Computed values

Q: What does HISS give for D022-MgAl₃?
A: The lowest optical phonon at the zone centre (negative if imaginary) is 183.7 cm⁻¹.

Task: estimate the HSE06 hybrid DFT result for rhombohedral CaInSeS (space group R3m) (fixed CaYSeS cell).
Answer: lowest optical phonon at the zone centre (negative if imaginary) 88.92 cm⁻¹

Task: estimate the DFT (PBEsol) result for InGa3P3Sb (space group P3m1) (at 3 GPa).
Answer: lowest optical phonon at the zone centre (negative if imaginary) 37.87 cm⁻¹

Task: estimate the PET-OMat-S (machine-learned potential) result for Mn2InP2 (space group Cmmm) (remark: not the ground state).
Answer: lowest optical phonon at the zone centre (negative if imaginary) -28.01 cm⁻¹